Simulation summary

crystal & space group & theory & density of states within about 0.4 eV of the Fermi level [states/eV per atom] \\
\hline
Mg$_2$Sc$_3$Ni$_3$ & P6$_3$/mcm & r2SCAN meta-GGA & 0.755 \\